First-principles data

sodium thallium oxide (NaTlO2) (R-3m), indium atom occupying a thallium lattice site, 1 of 7 replaced | MACE-MPA-0 (machine-learned potential) | ΔE_sub: -2.26 eV
indium gallium aluminum oxide (InGaAl2O6) (R3), tin atom occupying an indium lattice site, 1 of 4 replaced | PBE | ΔE_sub: 1.53 eV
β-Si3N4, oxygen atom occupying a nitrogen lattice site (site 2 of 2), 1 of 16 replaced | PBE+D3(BJ) (remark: doubtful: it includes the strain energy of another functional's geometry) | ΔE_sub: 1.13 eV
Ga2S2Te (I41md), lead atom occupying a gallium lattice site, 1 of 12 replaced | r2SCAN | ΔE_sub: 1.68 eV
cesium silver bromide (CsAgBr2) (P21/m), sulfur atom occupying a bromine lattice site (4-fold site), 1 of 16 replaced | PBEsol | ΔE_sub: 1.52 eV
Ga2AsSb (P3m1), sulfur atom occupying an arsenic lattice site (site 3 of 3), 1 of 9 replaced | PET-OMAD-S (machine-learned potential) | ΔE_sub: -0.12 eV
Ga3PAsSb (P3m1), tin atom occupying an antimony lattice site, 1 of 4 replaced | SevenNet-0 (machine-learned potential) | ΔE_sub: 0.41 eV
magnesium cadmium sulfide (MgCd2S3) (P63mc), indium atom occupying a cadmium lattice site (site 2 of 2), 1 of 12 replaced | PBEsol (remark: doubtful: it includes the strain energy of another functional's geometry) | ΔE_sub: 1.03 eV